| Compound | Symmetry | Method | Calculated energy gap [eV] |
|---|---|---|---|
| Y4Sr3O9 | #155 | HSE06 | 4.95 |